Calculated properties

Formula  Space group  System  Method  Remark  Calculated energy gap [eV]
PtF2  P42/mnm  -  r2SCAN  doubtful: a missing or small moment may come from starting with too little spin, or none  0.00
Co2PdSiO4  Fmm2  -3% biaxial strain in the (001) plane  HSE06  -  1.47
NiCo2Ir2ZnGa2  P4mm  -  HSE06  -  0.00
Nb$_{15}$In  No. 221  +3% [001]/[110] shear strain  r2SCAN  -  0.00
Ru$_2$PtPdNi$_4$  No. 25  (010) in-plane biaxial strain of +2%  mBEEF  -  0.00
IrTe$_6$Br$_3$  No. 167  in the unit cell of IrTe$_6$I$_3$  r2SCAN+rVV10  -  1.39
TiMoAuAl$_5$  No. 25  -  PBEsol  -  0.00
TiC  No. 187  -  GW (G0W0@PBE)  -  0.00
La$_4$Ni$_8$AgAuSb$_6$  No. 121  -  r2SCAN  -  0.00
La$_2$CoAlO$_6$  No. 148  -  HSE06  -  4.01
K2PbCl4  C2/m  on the lattice of Rb2PbCl4  PBE0  -  4.92
YBi$_3$Mo$_4$N$_{12}$  No. 5  -  B3PW91  -  2.18
Mo$_3$Cu  No. 223  -  PBEsol+DMFT  -  0.00
CaSnF6  Fm-3m  -  HSE06  -  8.01
TaNb$_2$W$_5$  No. 38  -  PBEsol  -  0.00
CaC$_2$  No. 139  ε$_{biax}$ = +4.5% in the (001) plane, all other strains zero  optB88-vdW  -  1.89